Simulation summary

When a (001)-oriented Cu$_{2}$SbTe$_{2}$ surface in Pnma (slab: large) is calculated with RPBE, the adsorption energy of atomic fluorine at the GGA-RPBE level is 0.29 eV.